Simulation summary

compound & symmetry & functional & C33 [GPa] & C44 [GPa] & polycrystalline Poisson's ratio ν (Hill average) & polycrystalline longitudinal sound velocity [km/s] & shear sound speed (polycrystalline) [km/s] & Debye temperature from elastic wave velocities [K] \\
\hline
ordered Y2In0.5Ga0.5N & #187 & r2SCAN & 165.3 & 58.29 & 0.249 & 5.402 & 3.121 & 376.8 \\